Calculated properties

At the the RPA on a second structure type (on r²SCAN's orbitals) level, wurtzite zinc sulfide in No. 186 shows a ΔE_RPA (rock salt − this phase) of 293 meV/atom.